Calculated properties

With r2SCAN on r2SCAN+rVV10 geometries, we obtain for an O atom (bonded to C and Si; accepting an H bond from O; one of 3 alike) of intact adsorbed (3-aminopropyl)triethoxysilane on surface of dried amorphous SiO₂, with exposed Si atoms under strain and 1.4 free OH per square nanometre (adsorbed at an areal density of 0.69/nm²) (remark: one small patch, and a learned potential made the glass; the surface is metastable, as it has a lower form) a net Bader charge of the oxygen atom in the ground state of -1.39 e, an atoms-in-molecules (AIM) charge on O with the core vacancy present and its charge counted of -0.79 e, a Bader electron gain ΔN of the adsorbate in response to core ionization (overestimates the transferred charge) of 0.08 and a spread of the O 1s initial-state shifts across like atoms (highest minus lowest) of 0.16 eV. With r2SCAN on r2SCAN+rVV10 geometries, we obtain for an O atom (in CHO2; bonded to C, and to Y of the surface) of reacted HCOOH (split into CHO2 (on Y) and H (on O)) on bare (111) surface of cubic bixbyite Y₂O₃ (adsorbed at an areal density of 0.52/nm²) (remark: other products may be lower; less sure, as electrons probably drifted into a level that the hole pulls down) an atoms-in-molecules (AIM) charge on O with the core vacancy present and its charge counted of -0.72 e and a Bader electron gain ΔN of the adsorbate in response to core ionization (overestimates the transferred charge) of 0.19. Calculations on a surface O atom (bonded to H and Zn, and to Sn of the adsorbate; donating an H bond to O; 0.6 Å above the adsorbate-free surface's top heavy atom) beside the adsorbed product of the step O-H* + SnMe(NMe2)3 → O-SnMe(NMe2)2* + HNMe2 on hydroxylated (0001) surface of wurtzite ZnO with 5.6 bridging OH groups per nm² (adsorbed at an areal density of 0.92/nm²) with r2SCAN on r2SCAN+rVV10 geometries (remark: the slab has an unscreened polarization field; the product may have lower forms) yield a net Bader charge of the oxygen atom in the ground state of -1.33 e and an atoms-in-molecules (AIM) charge on O with the core vacancy present and its charge counted of -0.84 e. Calculations on Ga on Zr's site next to Ta on Zr's site in monoclinic ZrO2 (P21/c) (charge 0, atom: O with 1 Ga at 2.02 Å, 1 Ta at 2.05 Å and 1 Zr at 2.13 Å, 2.0 Å from the defect) with DFT-r2SCAN yield a net Bader charge on O in the ground state of -1.27 e and a change in O Bader charge relative to the perfect crystal of 0.03 e. With DFT-r2SCAN, we obtain for a S–H defect pair (S_O–Hᵢ) in monoclinic HfO₂ (defect charge +3, O site with CN = 3, host d(O–Hf) = 2.04–2.14 Å) a Bader charge of one O atom 3.0 Å from the defect center of -1.34 e, a Bader charge of one Hf atom 3.3 Å from the defect center of 2.66 e, a Bader charge of one O atom 3.4 Å from the defect center of -1.36 e, a Bader charge of one O atom 3.5 Å from the defect center of -1.33 e, a net Bader charge of one hafnium atom located 3.5 Å from the center of the defect, for the lower-valued of 2 kinds of site there of 2.56 e and a Hf QTAIM charge (single atom, 3.5 Å from the defect centre, higher-valued of 2 site types there) of 2.65 e. With DFT-r2SCAN, we obtain for a Mg–Ti defect pair (Mg_Hf–Ti_Hf) in ordered Hf₀.₅Zr₀.₅O₂ (Pc, monoclinic) (polar orthorhombic phase, Hf and Zr in alternate (001) planes, charge -2, atom: O with 1 Ti at 1.80 Å, 1 Zr at 2.21 Å and 1 Mg at 2.30 Å, 1.8 Å from the defect) a net Bader charge on O in the ground state of -1.21 e and a change in O Bader charge relative to the perfect crystal of 0.11 e. With DFT-r2SCAN, we obtain for a Zr–H defect pair (Zr_La–Hᵢ) in hexagonal La₂O₃ (defect charge +2, O site with CN = 4, host d(O–La) = 2.37–2.45 Å) a Bader charge of one O atom 3.8 Å from the defect center of -1.37 e and a Bader charge of one La atom 4.9 Å from the defect center of 2.10 e.